{"formula": "BaIr3Zn2", "sg": "P6/mmm", "xc": "r2SCAN meta-GGA", "reflectivity (450 nm) [%]": 64, "reflectivity (550 nm) [%]": 65, "reflectivity (633 nm) [%]": 66, "reflectivity (650 nm) [%]": 67}
{"formula": "tetragonal Ti5MoZn2", "sg": "I4/mmm, tetragonal", "xc": "r2SCAN meta-GGA", "reflectivity (450 nm) [%]": 53, "reflectivity (550 nm) [%]": 52, "reflectivity (633 nm) [%]": 52, "reflectivity (650 nm) [%]": 52}
{"formula": "tetragonal Ti2Co2Ir2ZnIn", "sg": "P-4m2, tetragonal", "xc": "r2SCAN meta-GGA", "reflectivity (450 nm) [%]": 54, "reflectivity (550 nm) [%]": 53, "reflectivity (633 nm) [%]": 50, "reflectivity (650 nm) [%]": 49}
{"formula": "InSn4Se5", "sg": "Immm", "xc": "r²SCAN+rVV10", "reflectivity (450 nm) [%]": 66, "reflectivity (550 nm) [%]": 59, "reflectivity (633 nm) [%]": 55, "reflectivity (650 nm) [%]": 55}
{"formula": "rhombohedral Sc3MgCu4", "sg": "R-3m, rhombohedral", "xc": "r2SCAN meta-GGA", "reflectivity (450 nm) [%]": 36, "reflectivity (550 nm) [%]": 42, "reflectivity (633 nm) [%]": 55, "reflectivity (650 nm) [%]": 57}
{"formula": "monoclinic Ag2ZnAl2", "sg": "C2/c, monoclinic", "xc": "r2SCAN meta-GGA", "reflectivity (450 nm) [%]": 76, "reflectivity (550 nm) [%]": 73, "reflectivity (633 nm) [%]": 71, "reflectivity (650 nm) [%]": 71}
{"formula": "tetragonal CaIr2Si2", "sg": "P4/nmm, tetragonal", "xc": "r2SCAN meta-GGA", "reflectivity (450 nm) [%]": 49, "reflectivity (550 nm) [%]": 53, "reflectivity (633 nm) [%]": 55, "reflectivity (650 nm) [%]": 56}
{"formula": "monoclinic La2RhPdZn", "sg": "P21/m, monoclinic", "xc": "r2SCAN meta-GGA", "reflectivity (450 nm) [%]": 50, "reflectivity (550 nm) [%]": 50, "reflectivity (633 nm) [%]": 49, "reflectivity (650 nm) [%]": 49}